First-principles data

At the HSE06 level, orthorhombic NaBeH3 in P2_12_12_1, No. 19 shows a calculated minimum direct energy gap of 6.50 eV. At the r2SCANh level, rhombohedral LuCd2TaO6 in R-3, No. 148 shows a calculated minimum direct energy gap of 3.97 eV, a density of 8.78 g/cm^3 and an energy above the lowest-energy combination of other phases of 32 meV/atom. According to r²SCAN, monoclinic TiFe5Si4 in C2/m, No. 12 has a calculated minimum direct energy gap of 0.24 eV. At the r2SCAN0 level, elpasolite-type K2NaGaF6 in Fm-3m, No. 225 shows a calculated minimum direct energy gap of 10.22 eV, a density of 3.47 g/cm^3 and an energy above the lowest-energy combination of other phases of -43 meV/atom.